{"formula": "Ti2W", "sg": "P-3m1", "xc": "DFT-PBEsol", "resistivity from phonons at 300 K (in the basal plane) [μΩ cm]": 53.40, "resistivity from phonons at 300 K (along c) [μΩ cm]": 26.25, "electron-phonon coupling constant λ": 1.070, "electrons' mean free path at 300 K [nm]": 2.031}